Simulation summary

With r²SCAN, we obtain for the (010) surface of BaPd5Sn3 (Cmcm) a specific surface energy of 0.94 J m-2.
With G0W0 with spin-orbit coupling, we obtain for Bi₂Se₂S (Pnma) a calculated bandgap of 0.99 eV.
With r2SCAN with spin-orbit coupling, we obtain for AuIn₅Se₈ (P-42m) a valence-band-edge spin splitting calculated with r²SCAN of 7 meV, a VBM k-linear spin-splitting strength (r2SCAN+SOC) of 0.14 eV Å, a Rashba contribution to the spin texture at the valence band edge (r2SCAN) of 0.00 %, a CB-edge spin splitting Δc from r2SCAN of 0.000 meV and a linear-in-k spin-splitting parameter of the conduction band edge from r²SCAN of 0.36 eV Å.
With HSE06, we obtain for CsAsTeO6 (Imma) a calculated bandgap of 1.97 eV.
With r²SCAN, we obtain for Sc₄Sn₂N (I4/mmm) a volume per atom of 20.4 Å3/atom.
Calculations on BaLa₂PdO₅ (P4/mbm) with r²SCAN yield an incompressibility of 123 GPa.
Calculations on Fe₃Al₂Ge (C2/m) (transition: Néel) with r²SCAN yield an energy of the spin-disordered state relative to the magnetically ordered state of 97 meV per spin, a local magnetic moment size in the magnetically disordered state relative to the ordered state of 90 % and a pressure change on spin disordering of -2.0 GPa.
With HSE06, we obtain for SrGeO₂(OH)₂ (Cc) a ΔEf of -1.90 eV per atom.
Calculations on the (21-30) surface of CsMo3S3 (P63/m) with r²SCAN yield a specific surface energy of 0.24 J m-2.
Calculations on NaCN2H (Pbcm) with r²SCAN yield a ΔEf of -0.35 eV per atom.
Calculations on a (010)-oriented ZrVO₄ surface (P2/c) with r2SCAN+U yield an E_ads (H₂O, metal/metalloid ion site) of -1.04 eV, an E_ads (CO, metal/metalloid ion site) of -0.36 eV and a relative energy of adsorption ΔEad(CO) − ΔEad(H₂O) at a surface metal or metalloid ion of 0.68 eV.
Calculations on the point defect V_O (q = 0) in LiInW₂O₈ (C2/c) (in the oxygen-rich limit) with r²SCAN yield a formation energy E_f of 4.59 eV.
With HSE06+D3, we obtain for Cd₂ZnS₃ (Imm2) a calculated minimum direct band gap of 2.46 eV, a bandgap calculated with spin–orbit coupling (SOC) of 2.45 eV, a ρ_calc of 4.73 g/cc and a signed distance to the hull of all other phases (positive above) of 9 meV per atom.
With r²SCAN, we obtain for CsSrP (Pnma) a ΔEf of -0.88 eV per atom.
With r²SCAN, we obtain for the (211) surface of Sm2BeGa2O7 (P-421m) a specific surface energy of 1.30 J m-2.
Calculations on BaZnBi2 (I4/mmm) with r2SCAN+rVV10 yield a volume per atom of 31.6 Å3/atom.